First-principles data

| Formula | System | Functional | Remark | Result |
|---|---|---|---|---|
| a-SiO2 slab with a trimethylsilyloxy surface density of 2.1/nm² and a surface OH density of 2.1/nm² | etch step (*O)3Si(OSi(CH3)3) + H2O(g) → (*O)2Si(OH)(OSi(CH3)3) + *OH (H2O breaking the Si-O back bond), Si site, reactant r(Si-O) = 1.59, 1.61, 1.65, 1.65 Å, rupture of the 1.65 Å bond, A_cell = 1.45 nm² | r2SCAN+rVV10 | one patch of a glass that a learned potential made; one site of one small amorphous model | final-state length of the newly formed Si–O bond 1.63 Å; final-state length of the newly formed O–H bond 0.97 Å |
| bare monoclinic HfO2(-111) | reaction Si2Cl6 → SiCl3* + SiCl3* (dissociative adsorption; SiCl3 = trichlorosilyl), 1.31 nm² supercell | r2SCAN+rVV10 | - | final length of the Si-O bond formed in the reaction 1.56 Å; Si-Hf distance in the product between the atoms that were meant to bond 3.32 Å |